| crystal | symmetry | system | functional | remark | net moment [μB/atom] |
|---|---|---|---|---|---|
| quadruple perovskite YCr₄Cu₃O₁₂ | - | - | rMS-RPBEl | doubtful | 0.3 |
| intermetallic MnCo₂Pb | Fm3̄m | +1.5% uniaxial strain along [001], other dimensions held | GGA-PBEsol | - | 1.3 |